First-principles data

At the ωB97X-D3(BJ) level, the transition state for the gas-phase protolysis reaction SiH₂Cl₂ + (CH₃)₂NNH₂ → SiHCl₂NHN(CH₃)₂ + H₂ (reaction path with spin multiplicity 1) shows a r(Si–H) for the bond being broken of 1.77 Å, a MBO of the breaking Si–H bond of 0.52, a r(H–N) for the bond being broken of 1.25 Å, a MBO of the breaking H–N bond of 0.41, a forming Si–N bond length of 1.84 Å and a Mayer bond order between the bond-forming Si and N atoms of 0.82.
According to r2SCAN-D4//ωB97X-D3(BJ), the gas-phase dissociative ionization e⁻ + H3PO3 → HOPHO2 + H⁺ + 2 e⁻ (parent molecule: phosphonic acid) (remark: not checked against measurements) has a thermodynamic threshold (T = 0 K) of 18.08 eV.
According to r²SCAN, interstitial C at the Σ17 (1 5̄ 5)/(7̄ 1̄ 1) asymmetric grain boundary (61.9°) in fluorite CoSi₂ (site ranked 1 of 107 by stability with a machine-learned interatomic potential (1 = most stable), 0.99 solute atoms/nm²) (remark: may depend on the cell's size) has a nearest-neighbour C–Si spacing (minimum) of 1.88 Å and a Voronoi volume of the C solute of 9.1 Å3.
At the r2SCAN+rVV10 level, a full inhibitor layer of iodoethane (bound by EtI + H* → C2H5* + HI) on amorphous Si3N4 with 4.3 NH2 and 4.3 NH per nm² (1.16 nm² cell, 5.2 molecules per nm²) (remark: one patch of a glass that a learned potential made; the full layer is unfavourable at 200 °C and 100 Pa; the slab has a lower form; this layer may not form) shows a highest occupied Kohn-Sham eigenvalue of the slab, measured from the vacuum level of -4.63 eV and a vacuum-referenced conduction band minimum (CBM) of the slab of -0.58 eV.
According to PBE0-D3(BJ)//ωB97X-D3(BJ), gaseous MoO(Me-amd)2 (name: bis(N,N'-dimethylacetamidinato)oxomolybdenum) (remark: not checked against measurements) has a vertical ionization energy of 5.69 eV and an adiabatic ionization energy (AIE) of 5.50 eV.
According to RPBE, an isolated W adatom on clean β-Mo₂N(001) (remark: the same calculation in r2SCAN+rVV10 missed its lab check on barriers; the adatom is metastable, as it's lower once it enters or rearranges the surface) has a minimum activation energy for surface diffusion by hopping of 1.004 eV.
According to HSE, chlorine interstitial defect in amorphous In-Ga-Zn oxide of metal composition In:Ga:Zn = 1:3:6 (at a site where it rests at charge -1 as a chloride ion, with Cl bonded to Zn at 2.43 Å, Ga at 2.51 Å, Zn at 2.79 Å, Fermi level at the conduction band minimum, against ½Cl2) (remark: a learned potential made the glass; not checked against measurements; one site in one model) has a charged-state formation energy (q = -1) of -0.93 eV.
According to r2SCAN+rVV10//rev-vdW-DF2, the reaction Mo(N(CH3)2)4(g) + 4 SiH2I2(g) → MoSi2(s) + 2 SiI4(g) + 4 CH3NCH2(g) + 6 H2(g) (remark: this method missed its lab check, putting depositions too far uphill) has a ΔE_elec of reaction of 1.99 eV, a Gibbs reaction energy at 200 °C, all gases at 1 bar each of -2.86 eV, a Gibbs reaction energy at 300 °C, all gases at 1 bar each of -3.70 eV and a Gibbs reaction energy at 400 °C, all gases at 1 bar each of -4.56 eV.